| Crystal | Space group | System | Theory | Result |
|---|---|---|---|---|
| B2 CdCa | Pm-3m, no. 221 | wavelength: 250, thickness: 10 | GGA-PBE | least plasma energy over polarisations 6.03 eV; reflectance at 250 nm 35 %; plasmonic quality −ε1/ε2 at 250 nm 0.43; lightness L* 83; redness a* -3; yellowness b* 4 |
| In2MgSe2S2 | R-3m, no. 166 | - | r²SCAN | electronic permittivity by r2SCAN 5.78 |
| Co3Zr3Sb4 | Fdd2, no. 43 | - | r²SCAN | density 8.20 g/cm³; cohesive energy 4.65 eV/atom; states at Fermi level 0.312 per eV per atom |
| ThGeTe4 | Cmc2_1, no. 36 | - | rev-vdW-DF2 | density 6.80 g/cm³; energy above competing phases 35 meV/atom |
| ZrYN2 | I4_1/amd, no. 141 | - | PBEsol with the coupling to phonons | Sommerfeld coefficient γ 3.57 mJ/(mol K²) |
| Sc2MgTe2Br4 | C2/m, no. 12 | - | HSE | computed least direct gap 1.82 eV |
| Li2CsSb | Fm-3m, no. 225 | - | HSE | computed band gap 1.22 eV |
| BiCs2F5 | P4/mmm, no. 123 | - | HSE | computed least direct gap 4.64 eV |
| MgNaKGeO4 | I-4, no. 82 | - | GGA-PBEsol | volume 14.0 Å³ per atom |
| V2Zr2O9 | Cmce, no. 64 | - | r²SCAN | computed least direct gap 3.41 eV |
| Cd2HgMg6 | P-62m, no. 189 | - | r²SCAN | energy of formation -0.14 eV per atom |
| Rh2PrSi2 | I4/mmm, no. 139 | - | phonons alone in r2SCAN, at 300 K | mean free path of electrons at 300 K in r2SCAN 7.7 nm |
| thallous triiodide | Pnma, no. 62 | - | HSE | computed least direct gap 2.30 eV |
| Nb2Te6I | P21/c | - | r2SCAN+rVV10 | net moment 0.00 μB per atom |
| KNO | P21/m | - | r²SCAN | density 2.30 g/cm³; energy above competing phases 15 meV/atom; cohesive energy 3.68 eV/atom |
| GaSbO4 | I41md | - | r²SCAN | net moment 0.00 μB per atom |